First-principles data

Within r²SCAN + Boltzmann transport with a constant mean free path, Ag5Ba (space group P6/mmm) (after r2SCAN structural relaxation) (remark: not checked against measurements) is found to have a transverse Lorentz-force magnetoresistance Δρ/ρ (mean over three axes, B × MFP = 100 T nm) of 4.0 %, a transverse Lorentz-force magnetoresistance Δρ/ρ (mean over three axes, B × MFP = 1000 T nm) of 73 %, a relative resistivity change from orbital motion in a longitudinal magnetic field, averaged over three axes at Bℓ = 100 T nm of 2.0 % and a relative resistivity change from orbital motion in a longitudinal magnetic field, averaged over three axes at Bℓ = 1000 T nm of 32 %. Within RPBE//r²SCAN+rVV10, the reaction Ge2H6(g) → GeH3* + GeH3* (dissociative adsorption; the two halves go to facing atoms of two dimer rows) at whichever two nearby dimer atoms give the lowest path (bare Si and bare Si) on clean Si(001)-(2×1) under +3.0% biaxial strain (in-plane supercell area 2.51 nm²) (remark: not checked against measurements) is found to have an energy of adsorption before reaction, with negative values for bound states of 0.07 eV and a best-site reaction energy, separated reactants to product (best of the sites found) of -1.80 eV. the aqueous cleavage of the Si-C bond of Si(OH)3-CH2NH2 (a cluster model of a low-k film, as made or after a plasma) by OH⁻ (3 additional explicit water molecules, 1 M etchant, associative mechanism) was studied in ωB97M-V/C-PCM//B3LYP-D4 (remark: this method missed its lab check), where its overall free-energy barrier ΔG‡ (25 °C, largest climb from the reactants or any earlier minimum) equals 103.6 kJ/mol and its log10 of the pseudo-first-order Eyring rate constant per bond in s⁻¹ at 25 °C and 1 mol/L etchant equals -5.4. Within PBEsol, Au_2 on α-cristobalite SiO2(101) with 4.9 F/nm² (most stable structure located, not reacted with the substrate) (remark: the same calculation in r2SCAN+rVV10 missed its lab check) is found to have a cluster binding energy per atom vs. separated adatoms on the surface (positive = bound) of 1.39 eV, a binding energy of one atom to the rest of the adsorbed cluster, relative to an isolated adatom (positive if bound) of 2.77 eV, an energy per atom relative to the bulk metal of 2.24 eV and a binding energy per atom relative to free atoms (positive = bound) of 1.50 eV. the breaking of the Ge-O bond in a cluster model of GeO2, Ge(OH)2F-OGe(OH)3, by HF with H3O⁺ participation in the aqueous phase (with 3 extra water molecules treated explicitly, 1 mol L⁻¹ preassembled etchant, via an associative pathway) was studied in LC-ωPBE-D3(BJ)/SMD//B3LYP-D4 (remark: this method missed its lab check; no saddle was found, so a constrained structure stands in for it), where its ΔG‡ for Ge-O bond cleavage via TS3 measured from the separated reactants at 25 °C equals 28.8 kJ/mol. a substrate-free ZrO2 film 10 cation layers thick, cut parallel to the (112) plane of the tetragonal P42/nmc crystal (indices in the a, b, c = 3.6, 3.6, 5.2 Å setting, adsorbate-free) was studied in r²SCAN on r²SCAN+rVV10 geometries (remark: not checked against measurements), where its surface energy (mean of both faces) equals 1.66 J m-2, its ΔE vs. bulk monoclinic (P21/c) equals 461.9 meV per cation, its energy of the parent bulk crystal relative to the bulk monoclinic (P21/c) phase equals 79.8 meV per cation and its absolute value of the vacuum-level discontinuity across the film equals 0.00 eV. the gas-phase abstraction Al(CH3)2Cl + Cl → Al(CH2)(CH3)Cl + HCl was studied in PW6B95-D3(BJ)//ωB97X-D3(BJ), where its ΔH of reaction at 298 K equals -16.5 kJ/mol. Within r²SCAN+rVV10, wz-AlN with a cation-site Gd concentration of 8.33% (film orientation (0001), -1% biaxial strain, single quasi-random Al44Gd4N48 supercell, mono-domain) (remark: not checked against measurements) is found to have a piezoelectric stress coefficient e33 of 1.42 C/m², a piezoelectric stress coefficient e31 of -0.68 C/m², a piezoelectric stress coefficient e15 of -0.42 C/m² and an effective piezoelectric stress coefficient e31,f of a clamped film of -1.15 C/m².